Simulation summary

In5Tl6AuRb2Cs6 (R-3c) / r2SCAN+rVV10 / formation energy -0.3 eV/atom
Ta2CaO4 (Pbcm) / r²SCAN / formation energy -2.9 eV/atom
ReWB (Ima2) / r²SCAN / formation energy -0.3 eV/atom
2H-CuScO2 (P63/mmc) / r2SCAN+U / formation energy -2.7 eV/atom
SmAcBe2O5 (P21/c) / r²SCAN / formation energy -3.3 eV/atom
SbTe (P-3m1) / optB86b-vdW / formation energy -0.1 eV/atom
Al2Si5C5N2 (R3m) / r²SCAN / formation energy -0.6 eV/atom
B3 AgCl, no spin / r²SCAN / formation energy -0.6 eV/atom; vs experimental value: AgCl (chlorargyrite, Fm-3m): formation enthalpy -127.07 kJ/mol (298.15 K)